Computed values

| Crystal | Symmetry | Theory | Remark | ΔE<sub>f</sub> [eV per atom] |
|---|---|---|---|---|
| FeNi<sub>2</sub>W | #123 | DFT-r2SCAN | - | 0.16 |
| BaAu<sub>2</sub>AgGa | #119 | DFT-r2SCAN | - | -0.49 |
| Hf<sub>2</sub>TiTaS<sub>2</sub>Te<sub>5</sub>Se | #6 | DFT (LDA) | doubtful: it includes the strain energy of another functional's geometry | -0.90 |
| Sc2LiAgHf2Se8 | Imm2 | LAK | doubtful: it includes the strain energy of another functional's geometry | -1.50 |
| Ti<sub>3</sub>CoIr<sub>2</sub>Rh<sub>3</sub>Al<sub>3</sub> | #44 | DFT-r2SCAN | - | -0.98 |
| TaGaOBr2Cl2 | P1 | rev-vdW-DF2 | - | -1.55 |
| Zr<sub>2</sub>TaS<sub>5</sub>Te | #8 | HSE06+D3(BJ) | - | -1.47 |
| Mg4ZnSSe4 | P1 | DFT (LDA) | - | -1.17 |
| In<sub>2</sub>SbSe | #123 | DFT-PBEsol | - | -0.25 |
| ordered Zr<sub>0.75</sub>Ti<sub>0.25</sub>Rh | #123 | DFT-r2SCAN | - | -0.79 |
| YSeF | #194 | r2SCAN+SOC | - | -3.18 |
| TiFe2Co5 | I4/mmm | optPBE-vdW | doubtful: it includes the strain energy of another functional's geometry | -0.10 |
| La<sub>3</sub>Rh<sub>9</sub>B<sub>2</sub>Ge | #164 | SOGGA | - | -0.61 |
| CoNi<sub>5</sub> | #123 | DFT-PBEsol | - | 0.00 |
| ordered Ba<sub>0.25</sub>Ca<sub>0.75</sub>MgBi<sub>2</sub> | #107 | DFT-r2SCAN | - | -0.67 |
| SrPb<sub>2</sub>Te<sub>2</sub>Se | #12 | DFT-HSE06 | - | -1.01 |
| Ca<sub>4</sub>Mg | #87 | TM | doubtful: it includes the strain energy of another functional's geometry | -0.01 |
| Rb<sub>2</sub>NbI<sub>6</sub> | #225 | vdW-DF3-opt1 | - | -1.27 |
| Au<sub>3</sub>Sb<sub>2</sub> | #72 | DFT-HSE06 | doubtful: it includes the strain energy of another functional's geometry | 0.02 |
| Tl<sub>3</sub>AlGa<sub>2</sub>Se<sub>4</sub>Te<sub>2</sub> | #8 | rVV10 | - | -0.29 |
| Mg<sub>2</sub>Rh<sub>5</sub>AlB<sub>2</sub> | #127 | DFT (LDA) | doubtful: it includes the strain energy of another functional's geometry | -0.72 |
| ordered In<sub>0.5</sub>GaAl<sub>0.5</sub>Se<sub>3</sub> | #15 | mBEEF | doubtful: it includes the strain energy of another functional's geometry | -0.59 |
| ordered K<sub>0.5</sub>Rb<sub>1.5</sub>CdCl<sub>2</sub>Br<sub>2</sub> | #38 | vdW-DF-cx | doubtful: it includes the strain energy of another functional's geometry | -1.84 |
| InAl2Sb3 | Cc | DFT-HSE06 | - | -0.27 |
| TiSnSb | #70 | r2SCAN+D3(BJ)-ATM | - | -0.37 |
| Pb<sub>4</sub>SnS<sub>2</sub>Se<sub>3</sub> | #166 | SevenNet-0 (machine-learned potential) | - | -0.53 |
| NbCoGe | #62 | DFT (LDA) | doubtful: it includes the strain energy of another functional's geometry | -0.57 |
| MnPtSe<sub>2</sub>S<sub>2</sub> | #10 | DFT-r2SCAN | not the ground state; doubtful: it includes the strain energy of another functional's geometry | -0.56 |
| Au<sub>8</sub>In | #12 | DFT-r2SCAN | doubtful: it includes the strain energy of another functional's geometry | -0.05 |
| WRu<sub>2</sub>Pt | #63 | DFT-r2SCAN | - | -0.25 |
| ordered Sr<sub>0.5</sub>Ca<sub>0.5</sub>InAlTe<sub>2.5</sub>Se<sub>1.5</sub> | #1 | DFT (LDA) | doubtful: it includes the strain energy of another functional's geometry | -0.89 |
| Co<sub>5</sub>Se<sub>8</sub> | #216 | r2SCAN-L | doubtful: it includes the strain energy of another functional's geometry | -0.33 |